DFT results

Task: estimate the the study of doping limits (r2SCAN, against HSE06's band edges) result for Ag2CdSiTe4 (I-42m).
Answer: n-type Fermi-level pinning position below the conduction band edge 0.591 eV and p-type pinning level E_pin − E_VBM 0.07 eV

Task: estimate the r2SCAN+U result for maricite-type NaNiPO4.
Answer: total magnetic moment per atom 0.00 μ_B/atom